DFT results

1. dhcp Co (P63/mmc), (0001) surface, 9.9 Å film: AM05 (remark: doubtful: it includes the strain energy of another functional's geometry) surface energy 2.82 J/m2; vs experiment: Co (Fm-3m): mean surface energy = 1.95 J/m² (solid-vapour, near melting point)